First-principles data

Within rev-vdW-DF2, a 2D sheet of HfPtS2Se2 (Pm, monoclinic) (2 monolayers) (remark: doubtful) is found to have an IP of 5.95 eV. Cd3HgCl5Br3 (Cm) was studied in PBE+D3(BJ), where its average interlayer spacing equals 6.017 Å. PbSnSeTe (R3m, rhombohedral) was studied in HSEsol, where its calculated smallest valence-to-conduction band gap at the same k-point equals 0.257 eV. A (11-20)-oriented surface of AgCoO2 (silver cobaltite) (R-3m, rhombohedral) (t_film = 8.5 Å) was studied in r2SCAN, where its electron affinity equals 4.18 eV. ordered ZrSi0.5Ge0.5 (Pmn2_1, orthorhombic) was studied in WC, where its density of states within about 0.4 eV of the Fermi energy equals 0.300 states/eV per atom. Ti4Ni4PtGeSi2 (Pm) was studied in PET-OMat-S (machine-learned potential), where its shear sound speed (polycrystalline) equals 3.018 km/s and its elastic-constant Debye temperature TD equals 418.9 K. WMoN(110) surface (I4_1md, tetragonal) (t_film = 4.5 Å) was studied in PBE, where its WF equals 4.15 eV. InGaP2 (Pmc21) was studied in PBE, where its calculated energy gap equals 0.83 eV. When InGaP2 (phase not stated) is measured, the band gap is 1.8 eV. Ba2SbI (P3m1) was studied in PBEsol, where its calculated largest energy gap near the Fermi level equals 1.424 eV and its calculated energy gap between occupied and unoccupied states equals 1.424 eV. HfZrGe2O8 (I-4, tetragonal) was studied in HSE06@PBE, where its calculated largest energy gap near the Fermi level equals 6.246 eV and its calculated energy gap between occupied and unoccupied states equals 6.246 eV. Within r2SCAN+rVV10, a sheet of PbSnS2 (Amm2) (5 layers) is found to have an average nearest-neighbor distance ⟨dNN⟩ of 2.625 Å, a separation of the outermost nuclei along the surface normal of 26.34 Å and an average interlayer spacing of 5.865 Å. ordered Sn0.25Ge0.75(11-20) surface (R3m, rhombohedral) (4.2 Å thick hydrogen-passivated film) was studied in r2SCAN+rVV10, where its calculated energy gap equals 1.94 eV. Within BLYP+D3, CaCdZn2O4 (Amm2) is found to have a bulk elastic modulus of 97 GPa. The Cu_i× defect in half-Heusler ScPdSb (vs. pure elements, 24 atoms/cell) was studied in LAK (remark: doubtful: it includes the strain energy of another functional's geometry), where its energy of formation equals 1.60 eV. alpha-lithium metaaluminate(11-20) surface (R-3m, rhombohedral) (t_film = 14.0 Å) was studied in HSE06@PBE, where its calculated smallest valence-to-conduction band gap at the same k-point equals 5.250 eV. Within MACE-MPA-0+D3(BJ) (machine-learned potential), the Se_S× defect in WMoSSe3 (P3m1, trigonal) (vs. pure elements, 24 atoms/cell) is found to have an energy of formation of 0.46 eV. Within PBEsol, Li4MgHg2Ge(11-20) surface (R3m, rhombohedral) (t_film = 11.4 Å) is found to have a WF of 3.69 eV. BaPbSO6(110) surface (F-43m, cubic) (t_film = 8.8 Å) was studied in PBE (remark: doubtful: the cell's symmetry or starting geometry may have kept it from a lower structure), where its density of states within about 0.2 eV of the Fermi energy equals 1.283 states/eV per atom. Within PBEsol, Y2ScAl5N8 (P1, triclinic) is found to have an average distance from Al to its 6 nearest neighbors of 2.147 Å. β-trisilicon tetranitride(0001) surface (P6_3/m, hexagonal) (t_film = 4.4 Å) was studied in AM05, where its IP equals 5.76 eV. The V_Al× defect (10-fold site) in RuCoAl4 (R-3m, rhombohedral) (simulation box of 24 atoms) was studied in PBE, where its density of states within about 0.4 eV of the Fermi energy equals 0.508 states/eV per atom. Within PBEsol, the V_C× defect in Hf4CN3 (Pm-3m, cubic) (simulation box of 32 atoms) is found to have a density of states within about 0.4 eV of the Fermi energy of 0.319 states/eV per atom. wurtzite GaAs (P63mc) was studied in HSE06@PBE, where its calculated energy gap equals 1.12 eV. Experimentally, GaAs (zincblende, F-43m) has a band gap of 1.43 eV. The Sb_Sn defect (site 4 of 5) in ordered Si0.5Sn0.5 (R3m, rhombohedral) (dopant: Sb, 5%) was studied in PBEsol, where its density of states within about 0.4 eV of the Fermi energy equals 0.140 states/eV per atom.